| Formula | Space group | System | Functional | Result |
|---|---|---|---|---|
| Si2CN4 | Aea2 | (100) surface, 5.5 Å film | non-SCC DFTB (tight binding) | γ_surf 0.69 J/m2 |
| β-AuSe | - | - | GGA-PBEsol | minimum distance between any two atoms 2.446 Å |
| LiAlPI | R3m | zinc atom occupying a lithium lattice site (Zn_Li), 14.3% Zn | PBE+D4 | density of states within about 0.4 eV of the Fermi energy 0.209 states/eV per atom |
| ordered Ga0.5AlIn0.5O3 | R3 | - | GGA-PBEsol | calculated density 5.654 g cm⁻³; average nearest-neighbor distance ⟨dNN⟩ 1.922 Å; a-axis length 5.035 Å; length of lattice vector c 13.43 Å; avg. distance from Al to its 6 NNs 1.942 Å; avg. distance from In to its 6 NNs 2.172 Å |